Simulation summary

Ru4VZr5 (space group P4/mmm), (110) slab, 9.1 Å slab by r2SCAN meta-GGA (remark: doubtful) => work function 4.22 eV
RuMn5Nb6 (space group Immm), (001) slab, 12.9 Å slab by DFT (PBEsol) => work function 4.45 eV